First-principles data

We ran HSE06 + SOC on holes in Cd3ZnO4 (space group Cmmm) and found that its Seebeck coefficient at room temperature and a carrier concentration of 1e+18 cm⁻³ is 608 μV/K, its Seebeck coefficient at room temperature and a carrier concentration of 1e+19 cm⁻³ is 411 μV/K, its Seebeck coefficient at room temperature and a carrier concentration of 1e+20 cm⁻³ is 230 μV/K and its Seebeck coefficient at room temperature and a carrier concentration of 1e+21 cm⁻³ is 101 μV/K.